First-principles data

Compound & Symmetry & System & Theory & Remark & Result \\
\hline
langasite-type Ba$_3$Ga$_3$TaSi$_2$O$_{14}$ & - & - & DFT (r2SCAN) & - & ν of the strongest IR band 870 cm⁻¹; absolute infrared intensity of the most intense band 2255 km/mol; IR intensity summed over all modes 17315 km/mol; frequency of the highest polar LO mode 1028 cm⁻¹ \\
PdPS & Pbcn & - & r2SCAN and r2SCAN+rVV10 & - & ε$_{inf}$ 12.1; ionic part of the relative permittivity 1.31; index of refraction (n) 3.48; Δn 0.973; optical reflectivity at photon energies below E$_g$ 0.307; electronic polarizability 10.2 Å³ per formula unit \\
SrGaAlSe₄ & P4/nbm & for T = 300 K & r2SCAN+rVV10 & - & intragranular κ$_{lat}$ along the a axis (grain size 100 nm) 1.5 W/(m·K); lattice thermal conductivity along the b axis within a single 100 nm grain 1.5 W/(m·K); phonon thermal conductivity in the c direction inside one 100 nm grain 3.1 W/(m·K) \\
PbCuAsO$_4$ & P$\bar{1}$ & at T = 300 K & DFT (r2SCAN) & - & phonon thermal conductivity (κ$_{ph}$) 1.7 W/(m·K); κ$_L$ (isotopically pure) 1.7 W/(m·K); lattice contribution to the thermal conductivity with 100 nm grains 1.3 W/(m·K); phonon thermal diffusivity D$_{ph}$ 0.81 mm²/s; isochoric volumetric heat capacity 2.10 MJ/(m³ K); heat-capacity-weighted anharmonic linewidth (% of frequency) 2.7 \\
Al$_2$GeS$_4$ & Cccm & - & DFT (r2SCAN) & has imaginary modes; without LO-TO splitting & maximum zone-center phonon frequency (no LO-TO splitting) 513 cm⁻¹ \\
Y$_2$MoO$_3$(SeO$_3$)$_3$ & P$\bar{1}$ & - & DFT (r2SCAN) & - & ν of the strongest IR band 568 cm⁻¹; absolute infrared intensity of the most intense band 1641 km/mol; IR intensity summed over all modes 14274 km/mol; frequency of the highest polar LO mode 963 cm⁻¹ \\
RhAsSe & P2$_1$3 & - & DFT (r2SCAN) & - & Fröhlich α (electrons) 0.142; conduction-band polaron binding energy 4.4 meV; hole Fröhlich coupling constant 0.117; hole polaron binding energy 3.7 meV; hole polaron effective mass 0.38 m₀; average longitudinal optical (LO) phonon energy 31 meV \\
LiBC & P6$_3$/mmc & at T = 300 K & DFT (r2SCAN) & - & phonon thermal conductivity (κ$_{ph}$) 95 W/(m·K); κ$_L$ (isotopically pure) 110 W/(m·K); lattice contribution to the thermal conductivity with 100 nm grains 55 W/(m·K); phonon thermal diffusivity D$_{ph}$ 33 mm²/s; isochoric volumetric heat capacity 2.87 MJ/(m³ K); heat-capacity-weighted anharmonic linewidth (% of frequency) 0.70 \\